Compound  Space group  System  Theory  Remark  Result
Sc4AuSe3  P2/c  -  optB88-vdW  -  density of states within about 0.4 eV of the Fermi energy 0.582 states/eV per atom
SnMoO4  I41md  tantalum substitutional on molybdenum, sublattice concentration 1/4  r²SCAN+D3(BJ)  not the ground state  DOS spin polarization near EF 87.71 %; net μ_spin per cell 6.993 μ_B; max. atomic spin moment ms 1.666 μ_B
ZnWO4  P2/c  Pd substituting for Zn, 1 in 4  AM05  -  net μ_spin per cell 1.999 μ_B; max. atomic spin moment ms 1.180 μ_B
SrInP  P4/nmm  -  r²SCAN  -  atomic volume 29 Å³ per atom
Rb6HgS4  P63mc  bromine substitutional on sulfur (8-fold site), sublattice concentration 1/16  PET-OMat-S (machine-learned potential)  -  substitutional energy -1.0 eV
V2Co2Au  P4/mbm  (100) surface, 13.6 Å film  HSE  -  density of states within about 0.2 eV of the Fermi energy 0.546 states/eV per atom
Ni2AgSn  -  (100) film, about 9 Å thick ({0001} on the underlying hexagonal axes)  HSE12  -  E_vac − EF 4.7 eV
B20 PtAl  P213  (001) surface, 7.3 Å film  MEAM (force field)  -  γ_surf 1.3 J/m²
antiperovskite Ba3SnO  Pm-3m  hydrogen substitutional on oxygen, sublattice concentration 1/8  HSE  -  net μ_spin per cell 2.999 μ_B; max. atomic spin moment ms 0.162 μ_B
HfZr3N4  P-6m2  -  GGA-PBEsol  -  density of states within about 0.4 eV of the Fermi energy 0.261 states/eV per atom
WSi5C6  Pmm2  neutral C vacancy (site 2 of 4), 48-atom cell, from the pure elements  HSE  doubtful: it includes the strain energy of another functional's geometry  formation enthalpy 4.2 eV
TiTaZnC  -  (11-20) slab, about 9 Å thick, orientation given in the ordered crystal's axes, with hafnium in place of the outermost titanium  HSE  -  E_vac − EF 3.0 eV
BeCd3Se4  P-43m  thallium substitutional on cadmium, sublattice concentration 1/12  HSE  -  calculated maximum gap around the Fermi energy 0.880 eV; calculated HOMO-LUMO energy gap ΔEHL 0.144 eV; net μ_spin per cell 1 μ_B; max. atomic spin moment ms 0.197 μ_B
Co3PtNi3 (0001)  P63/m  slab thickness = 10.2 Å  r²SCAN  -  E_vac − EF 5.0 eV
Mg4Rh5Ge (110)  P4/mmm  slab thickness = 8.6 Å  BLYP  doubtful: it includes the strain energy of another functional's geometry  γ_surf 1.1 J/m²
NaMg2AlS4  I-42m  neutral Mg-on-Al antisite, 64-atom cell  PBEsol+D3  -  calculated maximum gap around the Fermi energy 3.228 eV; calculated HOMO-LUMO energy gap ΔEHL 0.000 eV
NaYPO4F  C2/m  scandium substitutional on yttrium, sublattice concentration 1/4  r²SCAN+D3(BJ)  -  calculated maximum gap around the Fermi energy 5.109 eV; calculated HOMO-LUMO energy gap ΔEHL 5.109 eV
tungsten ditelluride  -  selenium substitutional on tellurium in a sheet, doped with 7.14% selenium  r²SCAN  doubtful  E_vac − E_VBM 4.9 eV
GaAlSeS  P3m1  nanosheet, N = 2 layers  N12-SX  -  calculated minimum vertical band gap 3.049 eV
Ba3Pd7In2  C2/m  -  r²SCAN  -  density of states within about 0.4 eV of the Fermi energy 0.410 states/eV per atom
Na3Ca2TaO6 (001)  Fddd  slab thickness = 9.8 Å  r²SCAN+rVV10  -  calculated minimum vertical band gap 3.107 eV
Mg3Ga2Si3N8  P-4  nickel substitutional on gallium (site 1 of 2), sublattice concentration 1/4  N12  -  net μ_spin per cell 2.999 μ_B; max. atomic spin moment ms 1.520 μ_B
Fe5Al8  I-43m  Pd substituting for Al (12-fold site), 1 in 16  LDA  doubtful: it includes the strain energy of another functional's geometry  substitutional energy -0.3 eV
Fe2Co  P-3m1  -  GGA-PBEsol  -  atomic volume 11 Å³ per atom
Ca2MgAu (110)  P4/mmm  slab thickness = 7.6 Å  r²SCAN+SOC  -  E_vac − EF 2.8 eV
Ti5Ge  Cmmm  (010) surface, 19.1 Å film  r²SCAN  -  γ_surf 2.2 J/m²
anti-K2NiF4-type K4OBr2 (100)  -  slab thickness = 7.7 Å  PBEsol+D3  doubtful: it includes the strain energy of another functional's geometry  γ_surf 0.4 J/m²
SrPd2Au4  I4/mmm  neutral palladium vacancy defect, supercell size: 28 atoms, reference: pure elements  r²SCAN  -  formation enthalpy 1.3 eV
Ti2Rh  I4/mmm  sodium substitutional on rhodium, sublattice concentration 1/9  HSE  -  substitutional energy 4.9 eV
Pd5Al2  C2/c  -  r²SCAN  -  atomic volume 15 Å³ per atom
Hg2Zn2S3Te  Pm  antimony substitutional on tellurium (next to 3 Hg and 1 Zn), sublattice concentration 1/4  OFR2  doubtful: it includes the strain energy of another functional's geometry  substitutional energy 0.8 eV
VHf2NbC4 (010)  C2/m  slab thickness = 6.3 Å  HSEsol  -  density of states within about 0.2 eV of the Fermi energy 0.225 states/eV per atom